First-principles data

With HSE06+D3(BJ)//r²SCAN+rVV10, we obtain for a Cu adatom on bare AlN(10-10) (prior to any reaction with the substrate) (remark: the same calculation in r2SCAN+rVV10 missed its lab check) an adsorption energy relative to the isolated gas-phase atom (positive = exothermic) of 2.18 eV. Calculations on a single Pt adatom on monolayer 1T-SnS2 (including any reaction with the surface) with r²SCAN+rVV10 (remark: this method missed its lab check; it reacts with the surface, and a lower structure may well be missing) yield an adsorption energy relative to the isolated gas-phase atom (positive = exothermic) of 4.97 eV. With RPBE, we obtain for a single Ti adatom on Ru(0001) (unreacted with the surface) (remark: the same calculation in r2SCAN+rVV10 missed its lab check) an adsorption energy relative to the isolated gas-phase atom (positive = exothermic) of 5.61 eV. Calculations on an individual silver atom adsorbed on TiN(111) with a full oxygen adlayer continuing the nitrogen sublattice (prior to any reaction with the substrate) with r²SCAN+rVV10 (remark: this method missed its lab check; an idealized termination) yield an adsorption energy relative to the isolated gas-phase atom (positive = exothermic) of 1.29 eV. With r²SCAN+rVV10, we obtain for an isolated Ni atom adsorbed on the clean α-Al2O3(0001) surface (prior to any reaction with the substrate) (remark: this method missed its lab check) an adsorption energy relative to the isolated gas-phase atom (positive = exothermic) of 2.03 eV. With DFT-PBEsol, we obtain for a single Ir adatom on Si(100)-(2×1), with one NH2 and one H on each dimer, and every NH2 on the same side of the row (incl. any reaction with the surface) (remark: the same calculation in r2SCAN+rVV10 missed its lab check; an atom lies within the surface; it reacts with the surface, and a lower structure may well be missing) an adsorption energy relative to the isolated gas-phase atom (positive = exothermic) of 7.11 eV. Calculations on a single W adatom on α-cristobalite SiO2(101) with 4.9 Si-CH3 per nm² (prior to any reaction with the substrate) with DFT-PBEsol (remark: the same calculation in r2SCAN+rVV10 missed its lab check; rests on an intact structure that is metastable against reacting with the surface) yield an adsorption energy relative to the isolated gas-phase atom (positive = exothermic) of 0.22 eV. With HSE06+D3(BJ)//r²SCAN+rVV10, we obtain for a single Rh adatom on bare rutile TiO2(110) (prior to any reaction with the substrate) (remark: the same calculation in r2SCAN+rVV10 missed its lab check; depends on the slab's thickness) an adsorption energy relative to the isolated gas-phase atom (positive = exothermic) of 2.35 eV. Calculations on a Co monomer on Cu(111) (prior to any reaction with the substrate) with RPBE (remark: the same calculation in r2SCAN+rVV10 missed its lab check) yield an adsorption energy relative to the isolated gas-phase atom (positive = exothermic) of 2.40 eV. Calculations on Ru (isolated adatom) on HfO2 (monoclinic, bare (-111) face) (prior to any reaction with the substrate) with r²SCAN+rVV10 (remark: this method missed its lab check; rests on an intact structure that is metastable against reacting with the surface) yield an adsorption energy relative to the isolated gas-phase atom (positive = exothermic) of 2.49 eV. With rev-vdW-DF2, we obtain for a single Ir adatom on bare α-MoO3(010) (unreacted with the surface) (remark: the same calculation in r2SCAN+rVV10 missed its lab check) an adsorption energy relative to the isolated gas-phase atom (positive = exothermic) of 4.54 eV. With RPBE, we obtain for a single Mo atom adsorbed on the pristine β-Mo2N(001) surface (prior to any reaction with the substrate) (remark: the same calculation in r2SCAN+rVV10 missed its lab check) an adsorption energy relative to the isolated gas-phase atom (positive = exothermic) of 3.28 eV. With RPBE, we obtain for a single Rh adatom on bare θ-TaN(0001), ending in Ta (unreacted with the surface) (remark: the same calculation in r2SCAN+rVV10 missed its lab check) an adsorption energy relative to the isolated gas-phase atom (positive = exothermic) of 6.20 eV. Calculations on an isolated Sb atom on a single MoS2 layer (prior to any reaction with the substrate) with HSE06+D3(BJ)//r²SCAN+rVV10 (remark: the same calculation in r2SCAN+rVV10 missed its lab check) yield an adsorption energy relative to the isolated gas-phase atom (positive = exothermic) of 0.49 eV. With r²SCAN+rVV10, we obtain for an isolated Cu atom on a single WS2 layer (prior to any reaction with the substrate) (remark: this method missed its lab check) an adsorption energy relative to the isolated gas-phase atom (positive = exothermic) of 1.45 eV. With RPBE, we obtain for a single Ta adatom on bare tetragonal W2N(001), of the β-Mo2N type (unreacted with the surface) (remark: the same calculation in r2SCAN+rVV10 missed its lab check; rests on an intact structure that is metastable against reacting with the surface; the surface is metastable, as it has a lower form) an adsorption energy relative to the isolated gas-phase atom (positive = exothermic) of 5.79 eV.